DFT results

We ran DFT-HSE06 on the O interstitial paired with Si on the C site in 4H-SiC in P6₃mc (on the hexagonal site of C, net spin 0 μB at charge +2 and 1 μB at charge +1, in a metastable form at charge +1) (remark: one charge is never the lowest (negative U); other motions may carry the capture; such barriers missed their lab check, and real ones can be far lower) and found that its electron capture barrier from Marcus theory (initial charge state +2) is 0.03 eV.